Computed values

tetragonal intermetallic Pt$_2$Pd$_3$ (I4/mmm, tetragonal) / EAM (force field) / lowest Γ-point phonon frequency excluding acoustic modes (imaginary reported as negative): 65.82 1/cm